According to r²SCAN+rVV10, C5H5ClN2 in P2_1/c has a distance to the convex hull of 284 meV atom⁻¹, an E_coh per atom of 4.79 eV/atom and a ρ of 1.54 g/cm^3. According to r²SCAN+U, MgNiPdF6 in P42nm has a magnetic moment per atom of 0.00 μ_B/atom. According to DFT-r2SCAN, Zr2Rh in Pnma has an interband part of Im ε(ω) at a photon energy of 3 eV of 16 and an interband part of Im ε(ω) at a photon energy of 5 eV of 11. According to r²SCAN+rVV10, CsH2TeCl8 in P-1 has an average Bader volume of Cs of 36.5 Å^3, an average Bader volume of H of 3.8 Å^3, an average Bader volume of Te of 15.0 Å^3 and an average Bader volume of Cl of 31.1 Å^3.